formula, system, functional, remark, initial-state O 1s core-level binding energy shift relative to the O average in the defect-free film [eV], "O 1s binding energy shift in the initial-state approximation, relative to the same atom without the defect [eV]"
amorphous In-Ga oxide (In:Ga = 1:5), "O atom (bonded to 1 In and 2 Ga; 2.85 Å from the defect) (the higher in shift of 2 such) at an O vacancy holding two H (charge +2; as one H on metal and a hydroxyl; the missing O was bonded to 3 Ga; nearest metals Ga at 1.9 Å, Ga at 1.9 Å, Ga at 3.1 Å, Ga at 3.8 Å and Ga at 3.9 Å)", r²SCAN, "not checked against measurements; a learned potential made the glass; without the cell's charged background, about 0.2 eV higher per unit of positive charge; with the core hole its sign may differ", 0.55, 0.21